Simulation summary

Compound & Symmetry & System & Method & Remark & Result & observed \\
\hline
Rh$_2$CoFe & Fm-3m & - & r²SCAN & - & density ρ 10.09 g/cm3; cohesive energy per atom 5.17 eV/atom; electronic DOS g(E$_F$) 0.70 per eV per atom & - \\
Pb$_2$TlCsF$_6$ & Pmc2$_1$ & - & r²SCAN+rVV10 & - & net spin moment 0.00 μB/atom & - \\
Be$_2$Co$_3$Ge & P-3m1 & - & r²SCAN & - & cell volume per atom 9.6 Å3/atom & - \\
Mg$_6$SiSb$_2$Te & P1 & - & GGA-PBE & - & calculated E$_{gap}$ 0.96 eV & - \\
MnCoCuO$_4$ & Imma & - & r²SCAN+U & - & cell volume per atom 9.7 Å3/atom & - \\
CsZrCl3 & P-6m2 & - & r²SCAN & - & site magnetic moment (max.) 0.50 Bohr magnetons; magnetic polarization J 0.00 T; energy by which FM order is favored over the best competing order -5 meV per magnetic atom & - \\
SnCs$_2$GeBr$_6$ & R3m & - & r²SCAN+rVV10 & - & formation energy -1.29 eV/atom & - \\
Bi$_2$PbS$_4$ & Pnma & - & r²SCAN+rVV10 & - & formation energy -0.52 eV/atom & - \\
Sr2Rh3CuP4 & P-4m2 & - & r²SCAN & - & density ρ 6.07 g/cm3; energy relative to competing phases 80 meV per atom; cohesive energy per atom 4.66 eV/atom; electronic DOS g(E$_F$) 0.60 per eV per atom & - \\
CuO (cupric oxide) & P4/mbm & - & r²SCAN & the magnetic order is undecided & site magnetic moment (max.) 0.62 Bohr magnetons; magnetic polarization J 0.28 T; absolute value of the spin polarization at E$_F$ 29 %; energy by which FM order is favored over the best competing order -38.8 meV per magnetic atom & CuO (C2/c): ordered moment = 0.65 μB (for Cu) \\
CH$_5$PO & C2/m & - & HSE06+D3 & - & calculated E$_{gap}$ 3.84 eV & - \\
NiZnF$_5$ & C2/c & - & r²SCAN+U & - & density ρ 4.47 g/cm3; energy relative to competing phases 31 meV per atom & - \\
AlPt$_4$Sc & P4/mmm & - & r²SCAN & - & net spin moment 0.00 μB/atom & - \\
PdPbF$_4$ & I4/mcm & - & HSE & - & net spin moment 0.00 μB/atom & - \\
Co$_2$CaN$_2$ & Immm & - & r²SCAN & - & modulus of rigidity 62 GPa; E 162 GPa & - \\
NaAlH4 & Cmc21 & no spin & r²SCAN & - & formation energy -0.19 eV/atom & NaAlH4 (I41/a): formation enthalpy = -115.5 kJ/mol (298 K) \\
LiB4Se3 & R-3 & - & r²SCAN & - & cell volume per atom 16.6 Å3/atom & - \\
ordered Mg$_{0.4}$Cd$_{0.6}$S & R3m & - & r²SCAN & - & density ρ 3.74 g/cm3; energy relative to competing phases 13 meV per atom; cohesive energy per atom 3.27 eV/atom & - \\
Tb$_2$O$_2$Se (terbium oxyselenide) & P-3m1 & - & GGA-PBE & - & formation energy -3.10 eV/atom & - \\
Cd$_2$P$_3$I & C2/c & - & r²SCAN & - & density ρ 5.07 g/cm3; energy relative to competing phases 4 meV per atom; cohesive energy per atom 2.59 eV/atom & - \\
LuBr$_3$ (lutetium bromide) & R-3 & - & DD-r²SCANH with spin-orbit coupling & - & calculated E$_{gap}$ 6.59 eV & - \\
NiRuO4H2 & Fdd2, #43 & - & r²SCAN+U & - & cell volume per atom 8.2 Å3/atom & - \\
Al$_2$ScLiO$_5$ & Cmcm & - & r²SCAN & - & density ρ 3.96 g/cm3; energy relative to competing phases 81 meV per atom; cohesive energy per atom 6.24 eV/atom & - \\
VMnNaO$_4$ & R-3 & - & r²SCAN+U & - & net spin moment 0.00 μB/atom & - \\